Computed values

r2SCAN-D4//ωB97X-D3(BJ) gives the product complex of the gas-phase reaction Al(CH3CH(CH3)O)(CH3)2 + SiF(OSiH3)3 → Al(CH3CH(CH3)O)(CH3)F + Si(CH3)(OSiH3)3 (singlet; second reactant: a molecular model of a fluoride; surface modeled: silica) (remark: not checked against measurements) an enthalpy at 298 K relative to the separated reactants of -156.7 kJ/mol.

PBEsol (partly with r2SCAN force constants) + T-matrix and Boltzmann transport gives interstitial As in ZnInGaO4 (R3m) (ordered model, charge +3, no free-carrier scattering, 1e20 defects/cm³) (remark: the same calculation in r2SCAN missed its lab check on dopants that give free carriers; the defect's scattering is probably a little low; the real, disordered material conducts heat much less well; rough, as an atom is too loosely held to be harmonic) a lattice thermal conductivity at 300 K (perpendicular to c) of 13.5 W/(m K) and a lattice thermal conductivity at 300 K (along c) of 8.89 W/(m K).

LC-ωPBE-D3(BJ)/SMD//B3LYP-D4 predicts that HF-mediated Ga–As bond scission in the GaAs model cluster Ga(OH)₂(H₂O)-AsH₂ in water (2 additional explicit water molecules, 1 M etchant, pathway in which the metal first binds the incoming group) (remark: this method missed its lab check; the change with temperature is unreliable; the metal has fewer neighbors than in many solids, so may react far more easily than its film; the metal may hold too few waters; ωB97M-V's barriers on metals are below measured ones) has a log10 of the Eyring rate per bond in s⁻¹ (80 °C, 1 mol/L of etchant) of 3.6.

HSE06 predicts that a pair made of Hf-site La and Hf-site W (La_Hf–W_Hf) in HfZrO₄ (Pc, no. 7) (polar orthorhombic phase, Hf and Zr in alternate (001) planes, charge -1, spin 1, about C1 symmetry, nucleus: Zr with 7 O at 2.03 to 2.26 Å, 3.45 Å from the atom with the most spin) (remark: hardly checked against measurements for such a metal; the isotropic part is numerically unsure by about 3 MHz; the isotropic part lacks core polarization) has a principal ⁹¹Zr hyperfine value (smallest in size) of -5.49 MHz, a principal ⁹¹Zr hyperfine value (middle in size) of -6.04 MHz and a principal ⁹¹Zr hyperfine value (largest in size) of -6.78 MHz.